DFT results

Q: What does r2SCAN give for AsBi2Mg6N (Fm-3m)?
A: The formation energy is -0.5 eV/atom.

Q: What does r2SCAN give for Ba2Cu3LiSb4 (P-4m2)?
A: The formation energy is -0.7 eV/atom.

Task: estimate the r2SCAN result for Sc2Co3Ru (R-3m).
Answer: formation energy -0.3 eV/atom

Q: What does r2SCAN give for Ca2GaMg3 (R-3m)?
A: The formation energy is -0.2 eV/atom.

Task: estimate the r2SCAN+rVV10 result for BaPb2O2S (P21/m).
Answer: formation energy -1.7 eV/atom

Q: What does r2SCAN+rVV10 give for IrLa3Sb (Pnma)?
A: The formation energy is -1.0 eV/atom.

Q: What does r2SCAN+U+rVV10 give for Cl8Co2PbRb (R-3)?
A: The formation energy is -1.2 eV/atom.

Task: estimate the r2SCAN result for AuNi2Y3 (P4/mmm).
Answer: formation energy -0.5 eV/atom

Task: estimate the r2SCAN+rVV10 result for CrS2 (R-3m).
Answer: formation energy -0.7 eV/atom

Task: estimate the r2SCAN+rVV10 result for Br2PtSe2 (C2/m).
Answer: formation energy -0.4 eV/atom

Q: What does r2SCAN+rVV10 give for C22H28N2NiO10 (P-1)?
A: The formation energy is -0.4 eV/atom.

Q: What does r2SCAN+U give for BaCrCuF7 (Cc)?
A: The formation energy is -3.1 eV/atom.

Q: What does r2SCAN give for CoNb4P (P4/mcc)?
A: The formation energy is -0.5 eV/atom.

Q: What does r2SCAN give for CaMg2Sn2 (P4/nmm)?
A: The formation energy is -0.4 eV/atom.

Task: estimate the r2SCAN result for Au5Pd6Sc (Immm).
Answer: formation energy -0.4 eV/atom

Q: What does r2SCAN+U give for BaCr4Sb2O12 (I4/m)?
A: The formation energy is -2.3 eV/atom.